Si junction formed by driving in As from a 25 nm, 4×10²⁰ cm⁻³ doped layer into a background of 3×10¹⁷ cm⁻³ B at 1250 °C for 0.0015 s with the interstitial population scaled by 5; VASP (LDA); amount of drive-in: 2.74 nm; sheet resistance Rs: 216 Ω/sq; doping abruptness at the junction: 0.389 nm/decade; active surface dopant concentration Ns: 27.0 10¹⁹ cm⁻³